r2SCAN+rVV10 predicts that the BaCdO2(102) surface (space group Pnma, orthorhombic) has a surface energy of 1.01 J/m2.